[PBEsol] P diffusion along the coincidence interface of Cu(111) with β-Si3N4(0001), matched at 9:1 surface cells, rotated by 0°, Si3N4 strained by -0.3% and -0.3% (remark: the same calculation in r2SCAN missed its lab check; an idealized interface; may depend on the cell's width): migration energy of the P interstitial or interstitialcy along [-101] = 1.51 eV, migration energy of the P interstitial or interstitialcy along [1-21] = 1.51 eV